DFT results

Crystal, System, Method, Remark, Zinc-67 quadrupolar coupling C_Q [MHz]
amorphous InGaZnO4 (a-InGaZnO4), "Zn atom (bonded to 4 O; to 5 O without the defect; 3.46 Å from the defect) at an O vacancy (charge +2; the missing O was bonded to 2 In and 1 Zn; nearest metals In at 2.0 Å, In at 2.1 Å, Zn at 2.8 Å, Zn at 3.5 Å and Ga at 3.6 Å)", LAK on r²SCAN geometries, such values missed their lab check; a learned potential made the glass; includes a lasting rearrangement of the glass, -26.8